DFT results

| formula | symmetry | system | theory | remark | site energy referenced to the most favourable on-terrace adatom site [eV] |
|---|---|---|---|---|---|
| Cu | Fm3̄m, cubic | Pt solute atom at the (111) surface, hcp-site adsorption of Pt on the 12.4 Å wide terraces of unreconstructed (557), A steps ({100} microfacets), 1 adatom per 7.6 Å of step | GGA-PBEsol | not checked against measurements; on a coarse k-mesh | 0.09 |